First-principles data

crystal & space group & system & theory & surface energy σ [J/m^2] \\
\hline
τ-boride Ti3Co20B6 & - & (100) surface plane & r2SCAN meta-GGA & 2.81 \\
La4BiO4I & Cmmm & (100) surface & r2SCAN meta-GGA & 0.76 \\